Computed values

Crystal & Case & Theory & Remark & Result \\
\hline
W(110) with a (2×1) array of threefold-coordinated O adatoms at a coverage of 0.5 ML & full inhibitor layer of aniline (bound by aniline → C6H6N* + ½ H2), 1.70 nm² supercell, coverage of 3.5 molecules/nm² & r2SCAN+rVV10 & - & maximum opening diameter after the weakest-bound molecule is lost 4.4 angstrom; fractional surface coverage by the molecules' van der Waals spheres 0.97; maximum pinhole diameter 0.4 angstrom; average height of each molecule's highest atom above the surface 4.8 angstrom \\
bare Cu(111) surface & reaction Ru(EtCp)2 → Ru(EtCp)* + EtCp* (Ru(EtCp)2 = bis(ethylcyclopentadienyl)ruthenium) at a full inhibitor layer of 1,2-ethanedithiol (bound by ethanedithiol → C2H5S2* + ½ H2; 6.1 per nm²), cell footprint 1.48 nm², gas pressure set to 10 Pa & transition-state theory on optB88-vdW//r2SCAN+rVV10 & not checked against measurements; a surface atom is drawn up, over an unknown barrier; from a constrained structure, not a true saddle; the final products' energy is unknown; with estimated vibrations & base-10 logarithm of the per-site net rate in s⁻¹ at 150 °C, assuming no competing reactions -21.3; base-10 logarithm of the per-site net rate in s⁻¹ at 250 °C, assuming no competing reactions -17.4; base-10 logarithm of the per-site net rate in s⁻¹ at 350 °C, assuming no competing reactions -14.6 \\
amorphous-like RuO₂ layer on Ru(0001) with 3.8 surface OH per nm² (modelling Ru's native oxide) & bis(ethylcyclopentadienyl)ruthenium adsorbed on a full inhibitor layer of bis(dimethylamino)dimethylsilane (bound by SiMe2(NMe2)2 + H* → SiC4H12N* + C2H7N; 1.9 per nm²), less one molecule per cell,, simulation cell cross-section 1.57 nm² & transition-state theory on r2SCAN+rVV10 & not checked against measurements; its electronic state is in doubt; one patch of a glass that a learned potential made; with estimated vibrations & kB T² d ln k_des/dT for molecular desorption at 250 °C 0.75 eV; log₁₀ of the Arrhenius prefactor for desorption of the intact molecule, in s⁻¹, at 250 °C 18.2; log10(k_des/s⁻¹) for molecular desorption at 150 °C 9.2; log10(k_des/s⁻¹) for molecular desorption at 250 °C 11.0; log10(k_des/s⁻¹) for molecular desorption at 350 °C 12.1 \\
bare Ru(0001) & reaction HfCp2Me2 → C12H15Hf* + H* (by C-H scission; HfCp2Me2 = bis(cyclopentadienyl)dimethylhafnium) at a full inhibitor layer of acetic acid (bound by AcOH → C2H3O2* + ½ H2; 7.6 per nm²), 1.57 nm² cell, gas at 10 Pa & transition-state theory on optB88-vdW//r2SCAN+rVV10 & not checked against measurements; a surface atom is drawn up, over an unknown barrier; from a constrained structure, not a true saddle; the final products' energy is unknown; the inhibitors move aside, over an unknown barrier; with estimated vibrations & base-10 logarithm of the per-site net rate in s⁻¹ at 150 °C, assuming no competing reactions -62.8; base-10 logarithm of the per-site net rate in s⁻¹ at 250 °C, assuming no competing reactions -51.4; base-10 logarithm of the per-site net rate in s⁻¹ at 350 °C, assuming no competing reactions -43.7 \\
TiN(111) surface with a full O monolayer at bulk-continuation N sites, one in three O present as O-H & reaction Ru(cymene)(chd) → Ru(cymene)* + chd (with further changes of bonds; Ru(cymene)(chd) = (1,3-cyclohexadiene)(p-cymene)ruthenium), simulation cell cross-section 0.93 nm² & optB88-vdW//r2SCAN+rVV10 & not checked against measurements & overall reaction energy, separated reactants to separated products (annealed surface) 0.30 eV \\
OH-terminated a-MoO₃ (4.1 OH/nm²) as a model for molybdenum native oxide & reaction Mo(C6H6)2 → Mo(C6H6)* + C6H6, cell footprint 1.46 nm², gas pressure set to 10 Pa & transition-state theory on HSE06-D3(BJ)//r2SCAN+rVV10 & r2SCAN+rVV10 missed its lab check on sticking probabilities; a higher saddle may lie on the way; a lower path may exist; from a constrained structure, not a true saddle; its electronic state is in doubt; one patch of a glass that a learned potential made; other bonds change too; the path was followed in a higher electronic state; with estimated vibrations & log10 of the surface reaction rate constant relative to the adsorbed state, k in s⁻¹, T = 250 °C 3.0 \\
distorted cubic TaN(100), bare & reaction pyridine → C5H4N* + H* (by C-H scission, on the surface's metal atoms), simulation cell cross-section 1.54 nm² & RPBE//r2SCAN+rVV10 & r2SCAN+rVV10 missed its lab check on barriers; a structure isn't fully relaxed; its electronic state is in doubt; the ideal slab's distortion is peculiar to this cell & activation energy Ea referenced to the adsorbed state 0.73 eV; ETS relative to the separated reactants 0.15 eV \\
bare Pt(111) surface & reaction Hf(NMe2)4 → C8H23HfN4* + H* (by C-H scission; Hf(NMe2)4 = tetrakis(dimethylamido)hafnium) at a full inhibitor layer of acetic acid (bound by AcOH → C2H3O2* + ½ H2; 7.2 per nm²), less one molecule per cell,, cell footprint 1.67 nm², gas pressure set to 10 Pa & transition-state theory on r2SCAN+rVV10 & not checked against measurements; from a constrained structure, not a true saddle; with estimated vibrations & Arrhenius activation energy Ea with the adsorbed state as initial state, T = 250 °C 1.41 eV; log10 of the frequency factor for reaction of the adsorbed molecule in s⁻¹ at 250 °C 13.1; log10 of the surface reaction rate constant relative to the adsorbed state, k in s⁻¹, T = 250 °C -0.4; log10 of the reaction probability per impingement at T = 250 °C -11.4 \\
amorphous SiO₂ with a methylated surface, used as a model of SiOCH, having 2.8 Si-CH₃ and 1.4 OH per square nanometer & reaction C2H3O2* + N2H4 → AcOH + NHNH2* at a full inhibitor layer of acetic acid (bound by AcOH + OH* → C2H3O2* + H2O; 0.7 per nm²), cell footprint 1.45 nm², gas pressure set to 10 Pa & transition-state theory on ωB97M-V//r2SCAN+rVV10 & r2SCAN+rVV10 missed its lab check on layers' densities and losses; a higher saddle may lie on the way; one patch of a glass that a learned potential made; the slab may have a lower form & base-10 logarithm of the per-site net rate in s⁻¹ at 150 °C, assuming no competing reactions -4.9; base-10 logarithm of the per-site net rate in s⁻¹ at 250 °C, assuming no competing reactions -4.0; base-10 logarithm of the per-site net rate in s⁻¹ at 350 °C, assuming no competing reactions -3.4; base-10 logarithm of the per-site net rate in s⁻¹ at 450 °C, assuming no competing reactions -2.9 \\
bare Mo(110) surface & reaction MoCl5 → MoCl4* + Cl* at a full inhibitor layer of (dimethylamino)dimethyl(3,3,3-trifluoropropyl)silane (bound by SiMe2(C2H4CF3)(NMe2) → SiC7H15NF3* + ½ H2; 2.0 per nm²), less one molecule per cell,, simulation cell cross-section 1.54 nm² & optB88-vdW//r2SCAN+rVV10 & not checked against measurements; other bonds change too & E(adsorbed products) − E(separated reactants) -7.06 eV \\
bare Rh(111) surface & (dimethylamino)trimethylsilane adsorbed, simulation cell cross-section 0.99 nm² & transition-state theory on r2SCAN+rVV10 & r2SCAN+rVV10's magnetism here may be an artefact & kB T² d ln k_des/dT for molecular desorption at 250 °C 1.49 eV; log₁₀ of the Arrhenius prefactor for desorption of the intact molecule, in s⁻¹, at 250 °C 18.8; log10(k_des/s⁻¹) for molecular desorption at 150 °C 1.1; log10(k_des/s⁻¹) for molecular desorption at 250 °C 4.5; log10(k_des/s⁻¹) for molecular desorption at 350 °C 6.8; log10(k_des/s⁻¹) for molecular desorption at 450 °C 8.4 \\
bare WC(0001), ending in W & reaction MoF6 → MoF4* + F* + F* (in which further bonds part too), 0.88 nm² cell, gas at 10 Pa & transition-state theory on optB88-vdW//r2SCAN+rVV10 & r2SCAN+rVV10 missed its lab check on sticking probabilities; a higher saddle may lie on the way; an upper limit; no saddle was found; other bonds change too & base-10 logarithm of the per-site net rate in s⁻¹ at 150 °C, assuming no competing reactions 4.2; base-10 logarithm of the per-site net rate in s⁻¹ at 250 °C, assuming no competing reactions 4.2; base-10 logarithm of the per-site net rate in s⁻¹ at 350 °C, assuming no competing reactions 4.2; base-10 logarithm of the per-site net rate in s⁻¹ at 450 °C, assuming no competing reactions 4.1 \\
native cobalt oxide, modelled as wurtzite CoO(0001) with 5.7 bridging OH/nm² & MoO2Cl2 adsorbed on a full inhibitor layer of aniline (bound by aniline + OH* → C6H6N* + H2O; 3.6 per nm²), less one molecule per cell,, simulation cell cross-section 1.40 nm² & optB88-vdW//r2SCAN+rVV10 & not checked against measurements; includes a rearrangement of the surface; this method nearly closes the oxide's gap & energy of molecular adsorption, with negative values meaning bound -2.19 eV \\
pristine amorphous HfO₂ & tricarbonyl(trimethylenemethane)ruthenium adsorbed on a full inhibitor layer of aniline (bound by aniline → C6H6N* + H*; 1.7 per nm²), cell footprint 1.19 nm², gas pressure set to 10 Pa & transition-state theory on ωB97M-V//r2SCAN+rVV10 & not checked against measurements; one patch of a glass that a learned potential made; with estimated vibrations & log10 of the equilibrium fractional coverage of the molecular (non-dissociated) precursor state at 250 °C, ignoring its reactions -6.4 \\
a-Si₃N₄ with an areal density of 4.3 per nm² for NH₂ and 4.3 per nm² for NH & reaction C8H18O3P* + H* → C8H18 + HO3P* at a full inhibitor layer of octylphosphonic acid (bound by OctPO3H2 + NH2* → PC8H18O3* + NH3; 4.3 per nm²), simulation cell cross-section 1.16 nm² & r2SCAN+rVV10 & this method missed its lab check on layers' densities and losses; its edge-sharing tetrahedra may be unusually reactive; one patch of a glass that a learned potential made; the slab has a lower form & ΔE‡ 2.90 eV \\
Cu2O(100) with 5.6 bridging OH per nm² (a model of copper's native oxide), carrying the product of O-H* + CoCp2 → O-Co(C5H5)* + CpH & reaction Co(C5H5)* + H2 → CoH* + CpH, simulation cell cross-section 1.43 nm² & r2SCAN+rVV10 & not checked against measurements; its electronic state is in doubt; the precursor's own reaction is doubtful & overall reaction energy, separated reactants to separated products 1.64 eV; desorption energy of the gaseous by-product 1.48 eV \\
amorphous Ta₂O₅ at an OH density of 4.7 per nm² on which Mo(C₆H₆)₂ has bound as O-Mo(C₆H₆)(C₆H₆·H)* by taking H from a surface O-H* & reaction Mo(C6H6)(C6H6·H)* + H2 → Mo(C6H6·H)(H2)* + C6H6 (with the co-reactant's H-H bond parted), simulation cell cross-section 1.27 nm² & optB88-vdW//r2SCAN+rVV10 & not checked against measurements; a lower path may exist; from a constrained structure, not a true saddle; one patch of a glass that a learned potential made; the slab has a lower form & activation energy Ea referenced to the adsorbed state 1.01 eV; ETS relative to the separated reactants 0.91 eV \\
amorphous InGaZnO₄ with 6.9 OH/nm² & reaction MoOCl4 → MoOCl3* + Cl*, simulation cell cross-section 1.16 nm² & optB88-vdW//r2SCAN+rVV10 & r2SCAN+rVV10 missed its lab check on barriers; a higher saddle may lie on the way; includes a rearrangement of the surface; one patch of a glass that a learned potential made; other bonds change too; the adsorbed molecule has a nearly broken bond; the slab has a lower form & activation energy Ea referenced to the adsorbed state 0.28 eV \\
bare Co(0001) surface & reaction CoCp2 → Co(C5H5)* + C5H5* (CoCp2 = bis(cyclopentadienyl)cobalt) at a full inhibitor layer of acetic acid (bound by AcOH → C2H3O2* + ½ H2; 6.8 per nm²), less one molecule per cell,, simulation cell cross-section 1.47 nm² & r2SCAN+rVV10 & not checked against measurements; a structure isn't fully relaxed; from a constrained structure, not a true saddle; the inhibitors move aside, over an unknown barrier & ETS relative to the separated reactants 3.47 eV; ΔETS, inhibited minus uninhibited surface, each at its best site 4.65 eV \\
hydroxyl-covered wurtzite ZnO(0001) (bridging OH coverage 5.6 nm⁻²) & reaction MoO2Cl2 → MoO2Cl* + Cl* at a full inhibitor layer of (dimethylamino)trimethylsilane (bound by SiMe3(NMe2) + H* → SiC3H9* + C2H7N; 2.8 per nm²), cell footprint 1.44 nm², gas pressure set to 10 Pa & transition-state theory on HSE06-D3(BJ)//r2SCAN+rVV10 & not checked against measurements; from a constrained structure, not a true saddle; the polar slab has an unscreened field; the top may be a constrained point on the way into the layer; with estimated vibrations & Arrhenius activation energy Ea with the adsorbed state as initial state, T = 400 °C 0.47 eV; log10 of the surface reaction rate constant relative to the adsorbed state, k in s⁻¹, T = 400 °C 7.7; base-10 logarithm of the per-site forward rate in s⁻¹ at 400 °C, assuming no reverse reaction -2.9 \\
hydroxylated hexagonal La2O3(0001), with 10.0 OH per nm² & reaction O-H* + HfCl4 → O-HfCl3* + HCl, 1.20 nm² cell, gas at 10 Pa & transition-state theory on r2SCAN+rVV10 & this method missed its lab check on sticking probabilities; a higher saddle may lie on the way; includes a rearrangement of the surface; other bonds change too; the saddle may be that of another motion; the slab has a lower form; the surface has many forms, and lower ones may exist & base-10 logarithm of the per-site net rate in s⁻¹ at 250 °C, assuming no competing reactions 0.4; base-10 logarithm of the per-site net rate in s⁻¹ at 350 °C, assuming no competing reactions 2.9; base-10 logarithm of the per-site net rate in s⁻¹ at 450 °C, assuming no competing reactions 3.9 \\
bare Ru(0001) versus α-cristobalite SiO2(101) with 4.9 NH2 per nm² & initial uptake of tricarbonyl(trimethylenemethane)ruthenium with no inhibitor, precursor partial pressure 10 Pa & transition-state theory on r2SCAN+rVV10 (no better than guessing on published processes) & this method missed its lab check on sticking probabilities; first steps on ideal surfaces, not a film's selectivity; the limits are for a further step that takes 1 s or no time; the slab has a lower form; this approach missed its lab check on selectivity; uptake on Ru(0001) may be too high; uptake on aminated cristobalite may be too low & lower limit of log10 of the uptake rate on Ru(0001) over that on aminated cristobalite (150 °C) 12.0; lower limit of log10 of the uptake rate on Ru(0001) over that on aminated cristobalite (250 °C) 10.6; lower limit of log10 of the uptake rate on Ru(0001) over that on aminated cristobalite (350 °C) 9.6; upper limit of log10 of the uptake rate on Ru(0001) over that on aminated cristobalite (150 °C) 15.1; upper limit of log10 of the uptake rate on Ru(0001) over that on aminated cristobalite (250 °C) 14.7; upper limit of log10 of the uptake rate on Ru(0001) over that on aminated cristobalite (350 °C) 12.9 \\
GaN(0001) with 3/4 ML OH and 1/4 ML H₂O on the top-layer Ga atoms & MoCl5 adsorbed, simulation cell cross-section 1.05 nm² & transition-state theory on optB88-vdW//r2SCAN+rVV10 & not checked against measurements; a lower, reacted state exists; includes a surface proton's move; the polar slab has an unscreened field; the slab has a lower form & kB T² d ln k_des/dT for molecular desorption at 250 °C 1.82 eV; log10(k_des/s⁻¹) for molecular desorption at 150 °C -1.9; log10(k_des/s⁻¹) for molecular desorption at 250 °C 2.3; log10(k_des/s⁻¹) for molecular desorption at 350 °C 5.1; log10(k_des/s⁻¹) for molecular desorption at 450 °C 7.1 \\
Al₂O₃ (amorphous, 7.2 surface F per nm²) & bis(ethylcyclopentadienyl)ruthenium adsorbed on a full inhibitor layer of aniline (bound by aniline → aniline*; 0.9 per nm²), simulation cell cross-section 1.11 nm² & transition-state theory on HSE06-D3(BJ)//r2SCAN+rVV10 & not checked against measurements; one patch of a glass that a learned potential made; the slab has a lower form; with estimated vibrations & kB T² d ln k_des/dT for molecular desorption at 250 °C 0.88 eV; log10(k_des/s⁻¹) for molecular desorption at 150 °C 7.7; log10(k_des/s⁻¹) for molecular desorption at 250 °C 9.7; log10(k_des/s⁻¹) for molecular desorption at 350 °C 11.1 \\